compound, symmetry, case, expt., functional, remark, result
β-AsPd2, -, -, -, AM05, -, average DOS within approximately ±0.4 eV of the Fermi level 0.511 states/eV per atom
PbGe, F-43m, "Al substituting for Pb, 12.5% Al", -, DFT (PBEsol), -, average DOS within approximately ±0.4 eV of the Fermi level 0.208 states/eV per atom
TiNi6Al, P4/mmm, "neutral Ti-on-Al antisite, 32-atom cell", -, DFT (PBE), doubtful, average DOS within approximately ±0.4 eV of the Fermi level 0.487 states/eV per atom
Zr-W-Al compound ZrWAl6, C2/m, "Sn substituting for Al (next to 8 Al, 2 W and 2 Zr), under +1% of biaxial strain in the (001) plane ({101} on the underlying tetragonal axes), 5.56% Sn", -, DFT (PBEsol), -, average DOS within approximately ±0.4 eV of the Fermi level 0.301 states/eV per atom
TaN (tantalum nitride), P-6m2, under -2.4% of biaxial strain in the (0001) plane, -, r2SCAN+SOC, -, average DOS within approximately ±0.4 eV of the Fermi level 0.029 states/eV per atom
Hf2Ti2NbN5 (hafnium titanium niobium nitride), Imm2, "neutral Hf on the Nb site, 50-atom cell", -, DFT (PBEsol), -, average DOS within approximately ±0.4 eV of the Fermi level 0.398 states/eV per atom
GeIrPtSi, Pm, "Al substituting for Si (next to 2 Ge, 2 Ir and 4 Pt), 25% Al", -, r2SCAN+rVV10, -, average DOS within approximately ±0.4 eV of the Fermi level 0.212 states/eV per atom
GeSi3Ti2V2, Fmm2, -, -, TPSS, -, average DOS within approximately ±0.4 eV of the Fermi level 0.628 states/eV per atom
TiCrB (titanium chromium boride), P-62m, -, -, DFT (PBEsol), -, average DOS within approximately ±0.4 eV of the Fermi level 0.805 states/eV per atom; spin polarisation in the vicinity of the Fermi level 20.85 %; largest atomic spin magnetic moment 0.755 μ_B
S2TaTe2W, -, two-dimensional crystal, -, DFT (LDA), -, average DOS within approximately ±0.4 eV of the Fermi level 0.531 states/eV per atom
Fe, Fm-3m, -, "Fe (bcc, Im-3m): Young's modulus = 211 GPa; Fe (α, Im-3m): shear modulus = 82 GPa (293 K)", DFT (PBEsol), doubtful, average DOS within approximately ±0.4 eV of the Fermi level 1.620 states/eV per atom; G_VRH 196.3 GPa; isotropic Young's modulus in the Voigt–Reuss–Hill (VRH) scheme 488.8 GPa; elastic tensor component C11 478.6 GPa; elastic tensor component C12 239.1 GPa; elastic tensor component C44 273.5 GPa
NbWS4 (niobium tungsten sulfide), Pmma, -, -, DFT (PBEsol), -, average DOS within approximately ±0.4 eV of the Fermi level 0.482 states/eV per atom